{"compound": "Zr3Si5C4Ge4", "space_group": "P3m1", "system": "at 5 GPa", "method": "LAK", "electronic DOS in a window of about ±0.4 eV centered on the Fermi energy [states/eV per atom]": 0.203}
{"compound": "FeCoAs2", "space_group": "Pmn21", "system": "-2.4% biaxial strain in the (001) plane", "method": "DFT (PBEsol)", "half-trace of the in-plane stress tensor (compression negative) [GPa]": -9.044}